Computed values

Calculations on a C atom (bonded to 3 H and N) of intact adsorbed HNEtMe on hydroxylated monoclinic HfO2(-111), with 2.3 terminal OH and 2.3 bridging OH per nm² (coverage 0.76 per nm²) with r²SCAN+rVV10 yield a smallest bond length d(C–H) of 1.09 angstrom, a maximum bond distance r_max(C–H) of 1.10 angstrom, an interatomic distance between bonded C and N atoms of 1.47 angstrom and a z coordinate relative to the highest non-hydrogen atom of the slab without adsorbate of 1.3 angstrom.
With r²SCAN+rVV10, we obtain for a surface C atom (bonded to 3 H, and to S of the adsorbate; 1.0 Å below the adsorbate-free surface's top heavy atom) beside reacted SF4 (split into CH3F3S (with CH3 from the slab, with no bond to the surface) and F (on Si)) on low-cristobalite SiO2 (101) facet carrying trimethylsilyloxy groups at 2.4/nm² and OH at 2.4/nm² (θ = 0.61 nm⁻²) (remark: one of several forms of this termination; other products may be lower) a smallest bond length d(C–H) of 1.08 angstrom, a maximum bond distance r_max(C–H) of 1.09 angstrom and a d(C–S_ads) of 1.79 angstrom.